{"compound": "NaZr₄(CN₂)₂N₄", "space_group": "P6̄m2", "method": "r2SCAN meta-GGA", "volume [Å³/atom]": 12.8}
{"compound": "PdAu₃Re₄N₈", "space_group": "P6₃/mmc", "method": "DFT (PBEsol)", "net moment [μB/atom]": 0.00}
{"compound": "Pt₃Cd₇", "space_group": "Imm2", "system": "neutral missing platinum atom (v_Pt), Pt-rich", "method": "r2SCAN meta-GGA", "defect formation energy [eV]": -0.07}
{"compound": "Y6BeC5", "space_group": "P63/mcm", "method": "r²SCAN+rVV10", "volume [Å³/atom]": 17.3}